DFT results

Formula  Symmetry  Case  Method  Surface energy [J/m2]
orthorhombic Bi$_7$La$_3$(100)  Cmmm, No. 65  9.7 Å thick  r²SCAN  0.41